First-principles data

| crystal | space group | functional | nearest neighbours (Fe–Pd) [Å] | nearest neighbours (Pd–Au) [Å] |
|---|---|---|---|---|
| FePd2Au | No. 123 | r2SCAN | 2.60 | 2.86 |